Simulation summary

Formula; Space group; Method; Remark; Energy relative to the Imm2 ordering with 62% unlike pairs [meV atom⁻¹]
tantalum titanium nitride (TaTiN₂); Pmm2; LDA; doubtful: it includes the strain energy of another functional's geometry; 16.47